crystal; case; theory; remark; intensity-weighted harmonic frequency ΣI_iω_i/ΣI_i [cm⁻¹]; harmonic wavenumber with deuterium substituted for hydrogen [cm⁻¹]
(101)-oriented alpha-cristobalite SiO2 with 4.9 Q3 Si-OH surface sites per nm²; "band of the antisymmetric Si-C stretch of CH3 bonded to Si (mixed with the motion of the slab's own bonds; rock of CH3 bonded to Si; 2 modes per cell) at the reacting site before the step O-SiMe3* + MoO2Cl2 → O-MoO2Cl* + SiMe3Cl (earlier: SiMe3(NMe2) binds at O-H and loses NMe2 as HNMe2), 1.6 nm² cell"; r²SCAN+rVV10; "such values missed their lab check in r2SCAN+rVV10; less sure, as it couples to atoms that were held"; 690; 589